r²SCAN run on B2 AlRu (#221), Hf_{Al}, 1 in 16 finished: lattice constant a = 3.001 Å, average distance from the impurity site to the 8 nearest atoms = 2.663 Å, relative change in volume per atom = 1.832 %